Task: estimate the PBE+D3(BJ) result for a neutral native Se interstitial (Se_i) in W3MoS4Se4 [P1] (pure-element reservoirs, 24-atom supercell).
Answer: defect formation energy 3.27 eV

Task: estimate the r²SCAN result for a neutral Ga monovacancy (VGa) in LaPd2Ga3 [P6/mmm] (pure-element reservoirs, 36-atom supercell).
Answer: defect formation energy 1.52 eV

Q: What does LDA give for neutral Ga on the Te site (GaTe) (site 2 of 3) in Ga4Te3Se [P3m1] (pure-element reservoirs, 32-atom supercell) (remark: doubtful: it includes the strain energy of another functional's geometry)?
A: The defect formation energy is 2.00 eV.

Q: What does PET-OMat-S (machine-learned potential) give for a neutral S monovacancy (VS) in In3GaSe3S [P3m1] (pure-element reservoirs, 32-atom supercell) (remark: doubtful: it includes the strain energy of another functional's geometry)?
A: The defect formation energy is 2.14 eV.

Task: estimate the MACE-MPA-0 (machine-learned potential) result for neutral interstitial O (O_i) in GaAl3N4 [R-3m] (pure-element reservoirs, 32-atom supercell).
Answer: defect formation energy 2.03 eV

Task: estimate the GGA-PBEsol result for a neutral N monovacancy (VN) (next to 3 In and 3 Sc) in ScInN2 [R-3m] (pure-element reservoirs, 32-atom supercell).
Answer: defect formation energy 2.40 eV

Task: estimate the r2SCAN+rVV10 result for a neutral Ge vacancy (site 3 of 5) in SiGe5N8 [Pm] (28-atom cell, from the pure elements) (remark: doubtful: it includes the strain energy of another functional's geometry).
Answer: defect formation energy 9.06 eV

Q: What does vdW-DF give for a neutral Cd monovacancy (VCd) (next to 1 Se and 3 Te) in Cd2SeTe [R3m] (pure-element reservoirs, 28-atom supercell) (remark: doubtful: it includes the strain energy of another functional's geometry)?
A: The defect formation energy is 1.52 eV.

Task: estimate the TPSS result for neutral S on the Mo site (SMo) (site 3 of 3) in Mo3ReS8 [Pmm2] (pure-element reservoirs, 24-atom supercell) (remark: doubtful: it includes the strain energy of another functional's geometry).
Answer: defect formation energy 6.16 eV

Q: What does GGA-PBEsol give for a neutral Te monovacancy (VTe) in K4SnTe4 [P-43m] (pure-element reservoirs, 36-atom supercell)?
A: The defect formation energy is 0.67 eV.

Task: estimate the SevenNet-0 (machine-learned potential) result for a neutral native O interstitial (O_i) in alpha-rhodium(III) oxide (40-atom cell, Rh-rich growth conditions).
Answer: defect formation energy 3.13 eV

Q: What does GGA-PBEsol give for a neutral native O interstitial (O_i) in cesium lithium sulfate [P63] (pure-element reservoirs, 28-atom supercell) (remark: doubtful: it includes the strain energy of another functional's geometry)?
A: The defect formation energy is 1.74 eV.

Task: estimate the PET-MAD-S 1.6 (machine-learned potential) result for a neutral Sb vacancy (next to 1 Ga and 3 In) in CuPt-ordered InGaSb2 [R3m] (28-atom cell, from the pure elements).
Answer: defect formation energy 2.03 eV

Q: What does MACE-MPA-0 (machine-learned potential) give for a neutral O vacancy (site 1 of 4) in CdZn3O4 [P3m1] (32-atom cell, from the pure elements)?
A: The defect formation energy is 3.92 eV.

Q: What does r²SCAN give for a neutral Sc monovacancy (VSc) (site 2 of 2) in Sc3AlN4 [P4/mmm] (pure-element reservoirs, 32-atom supercell) (remark: doubtful: it includes the strain energy of another functional's geometry)?
A: The defect formation energy is 9.64 eV.

Task: estimate the PET-OMat-S (machine-learned potential) result for neutral Ir on the Co site (IrCo) in IrCoAl2 [P4/mmm] (pure-element reservoirs, 32-atom supercell).
Answer: defect formation energy -0.63 eV

Q: What does PET-OMat-S (machine-learned potential) give for neutral Pd on the Si site (PdSi) in GdRuPdSi2 [I-4m2] (pure-element reservoirs, 25-atom supercell)?
A: The defect formation energy is 1.19 eV.

Task: estimate the MACE-MPA-0 (machine-learned potential) result for a neutral S vacancy (4-fold site) in AgScS2 [R3m] (28-atom cell, from the pure elements).
Answer: defect formation energy 2.84 eV

Task: estimate the r2SCAN+rVV10 result for a neutral Te monovacancy (VTe) (site 2 of 7) in Bi2Sb4Se2Te7 [P1] (pure-element reservoirs, 30-atom supercell) (remark: doubtful: it includes the strain energy of another functional's geometry).
Answer: defect formation energy 1.47 eV

Q: What does PET-OMat-S (machine-learned potential) give for a neutral Al-on-P antisite (site 2 of 2) in Al3P2As [P3m1] (under -1.2% of biaxial strain in the (0001) plane ({111} on the underlying cubic axes), 24-atom cell, from the pure elements)?
A: The defect formation energy is 3.87 eV.

Q: What does rVV10 give for a neutral W monovacancy (VW) in WMoS2Te2 [P-6m2] (-1.6% biaxial strain in the (0001) plane of the ordered structure, 24-atom supercell, referenced to the pure elements)?
A: The defect formation energy is 1.46 eV.

Task: estimate the SevenNet-0 (machine-learned potential) result for a neutral O vacancy (next to 2 Hf) in ZrHfO4 [P-4m2] (under +1% of biaxial strain in the (001) plane, 24-atom cell, from the pure elements).
Answer: defect formation energy 6.46 eV

Q: What does SevenNet-0 (machine-learned potential) give for a neutral Nb vacancy (site 1 of 2) in CaZrNb2O8 [C2] (24-atom cell, from the pure elements)?
A: The defect formation energy is 12.20 eV.

Task: estimate the GGA-PBEsol result for neutral Si on the C site (SiC) (next to 3 Si and 1 Ti) in TiSiC2 [P3m1] (pure-element reservoirs, 36-atom supercell).
Answer: defect formation energy 1.74 eV

Q: What does PBE+D3(BJ) give for a neutral Al-on-Sb antisite (site 6 of 6) in GaAl5Sb6 [Pm] (24-atom cell, from the pure elements) (remark: doubtful: it includes the strain energy of another functional's geometry)?
A: The defect formation energy is 2.42 eV.

Task: estimate the GGA-PBEsol result for neutral interstitial Li (Li_i) in zinc aluminate spinel [Fd-3m] (pure-element reservoirs, 28-atom supercell).
Answer: defect formation energy 2.76 eV

Q: What does GGA-PBE give for a neutral Mo-on-Ta antisite in TiTaMo4 [Amm2] (36-atom cell, from the pure elements)?
A: The defect formation energy is 0.06 eV.

Q: What does GGA-PBE give for a neutral H interstitial in InGaAs2 [P1] (24-atom cell, from the pure elements) (remark: doubtful)?
A: The defect formation energy is 1.26 eV.

Task: estimate the r²SCAN result for a neutral Zn vacancy (site 2 of 2) in Hg2ZnTe3 [P1] (24-atom cell, from the pure elements).
Answer: defect formation energy 2.11 eV

Q: What does LDA give for neutral Ge on the Si site (GeSi) (next to 2 C) in Si4C3Ge [Pmm2] (pure-element reservoirs, 32-atom supercell) (remark: doubtful: it includes the strain energy of another functional's geometry)?
A: The defect formation energy is 0.52 eV.

Q: What does SevenNet-l3i5 (machine-learned potential) give for a neutral O monovacancy (VO) (site 2 of 4) in Ge3SiO8 [P2] (pure-element reservoirs, 24-atom supercell)?
A: The defect formation energy is 4.01 eV.

Task: estimate the GGA-PBE result for a neutral Zr monovacancy (VZr) in ZrTiN2 [P4/mmm] (pure-element reservoirs, 32-atom supercell).
Answer: defect formation energy 3.58 eV